First-principles data

transition-state theory on RPBE//r²SCAN+rVV10 gives the etch step (*O)2SiF2 + Cl2(g) → (*O)SiClF2 + *OCl (Cl2 breaking the Si-O back bond; once the site has reacted with 1 HF) on fluorine-covered α-cristobalite SiO2(101) at 4.9 F atoms/nm² (supercell cross-section 1.63 nm²) (remark: r2SCAN+rVV10 missed its lab check on barriers; a higher saddle may lie on the way; a lower path may exist) a decadic logarithm of the barrier-crossing frequency per vacant site in s⁻¹ from the gas at 1 Torr and 25 °C of -43.9, a decadic logarithm of the barrier-crossing frequency per vacant site in s⁻¹ from the gas at 1 Torr and 250 °C of -24.2 and a decadic logarithm of the barrier-crossing frequency per vacant site in s⁻¹ from the gas at 1 Torr and 600 °C of -13.6.